Calculated properties

Re6Sr4O19 (Pn-3), (100) surface plane / r2SCAN / vacuum work function 4.0 eV